{"compound": "SrMnAl9", "space_group": "P63/mmc", "method": "DFT-r2SCAN", "magnitude of the Mn quadrupole coupling constant [MHz]": 19.8, "frequency of the uppermost Mn NQR line [MHz]": 5.94}
{"compound": "tetragonal K4OBr2", "space_group": "I4/mmm", "method": "r2SCAN+rVV10", "magnitude of the Br quadrupole coupling constant [MHz]": 15.4, "frequency of the uppermost Br NQR line [MHz]": 7.72}
{"compound": "orthorhombic Ca2Co5Ge4", "space_group": "Fmmm", "method": "DFT-r2SCAN", "magnitude of the Ge quadrupole coupling constant [MHz]": 50.9, "frequency of the uppermost Ge NQR line [MHz]": 7.76}
{"compound": "TaNiPd", "space_group": "Cmcm", "method": "DFT-r2SCAN", "magnitude of the Ni quadrupole coupling constant [MHz]": 7.58, "frequency of the uppermost Ni NQR line [MHz]": 3.84, "principal component of the electric field gradient at the palladium site [×10²¹ V/m²]": -4.44, "asymmetry parameter of the electric field gradient at Pd": 0.11, "magnitude of the Pd quadrupole coupling constant [MHz]": 70.9, "frequency of the uppermost Pd NQR line [MHz]": 21.2}
{"compound": "tetragonal Sr2MnPd3As4", "space_group": "P-4m2", "method": "DFT-r2SCAN", "magnitude of the Mn quadrupole coupling constant [MHz]": 11.0, "frequency of the uppermost Mn NQR line [MHz]": 3.29}
{"compound": "hexagonal Sm3NiGaS7", "space_group": "P63", "method": "DFT-r2SCAN", "magnitude of the Ga quadrupole coupling constant [MHz]": 0.858, "frequency of the uppermost Ga NQR line [MHz]": 0.429}
{"compound": "tetragonal SrRuAsF", "space_group": "P4/nmm", "method": "DFT-r2SCAN", "magnitude of the Ru quadrupole coupling constant [MHz]": 46.0, "frequency of the uppermost Ru NQR line [MHz]": 13.8, "principal component of the electric field gradient at the arsenic site [×10²¹ V/m²]": -6.04, "asymmetry parameter of the electric field gradient at As": 0.00, "magnitude of the As quadrupole coupling constant [MHz]": 45.4, "frequency of the uppermost As NQR line [MHz]": 22.7}
{"compound": "monoclinic Sr2PdZrO6", "space_group": "P21/c", "method": "DFT-r2SCAN", "magnitude of the Zr quadrupole coupling constant [MHz]": 2.41, "frequency of the uppermost Zr NQR line [MHz]": 0.676}
{"compound": "monoclinic Cs2Li2NpTe4", "space_group": "C2/m", "method": "r2SCAN+rVV10", "magnitude of the Li quadrupole coupling constant [MHz]": 0.031, "frequency of the uppermost Li NQR line [MHz]": 0.016}
{"compound": "tetragonal BaNbRhAs2", "space_group": "I-4m2", "method": "DFT-r2SCAN", "magnitude of the As quadrupole coupling constant [MHz]": 68.1, "frequency of the uppermost As NQR line [MHz]": 35.7}
{"compound": "tetragonal BiAlSeCl4", "space_group": "I-4", "method": "r2SCAN+rVV10", "magnitude of the Al quadrupole coupling constant [MHz]": 4.00, "frequency of the uppermost Al NQR line [MHz]": 1.08, "principal component of the electric field gradient at the selenium site [×10²¹ V/m²]": 5.72, "asymmetry parameter of the electric field gradient at Se": 0.46}
{"compound": "SrHgBr4", "space_group": "I41/a", "method": "r2SCAN+rVV10", "magnitude of the Br quadrupole coupling constant [MHz]": 209, "frequency of the uppermost Br NQR line [MHz]": 107}
{"compound": "hexagonal HfCoAl", "space_group": "P-62m", "method": "DFT-r2SCAN", "magnitude of the Al quadrupole coupling constant [MHz]": 3.78, "frequency of the uppermost Al NQR line [MHz]": 1.12}
{"compound": "Zr2CrPd", "space_group": "P4/mmm", "method": "DFT-r2SCAN", "magnitude of the Cr quadrupole coupling constant [MHz]": 7.47, "frequency of the uppermost Cr NQR line [MHz]": 3.73, "principal component of the electric field gradient at the palladium site [×10²¹ V/m²]": -5.64, "asymmetry parameter of the electric field gradient at Pd": 0.00, "magnitude of the Pd quadrupole coupling constant [MHz]": 90.1, "frequency of the uppermost Pd NQR line [MHz]": 27.0}
{"compound": "monoclinic Cs2KBO3", "space_group": "C2", "method": "DFT-r2SCAN", "magnitude of the B quadrupole coupling constant [MHz]": 2.51, "frequency of the uppermost B NQR line [MHz]": 1.25}
{"compound": "tetragonal VPd3Cu2", "space_group": "P4/mmm", "method": "DFT-r2SCAN", "magnitude of the Cu quadrupole coupling constant [MHz]": 3.27, "frequency of the uppermost Cu NQR line [MHz]": 1.80}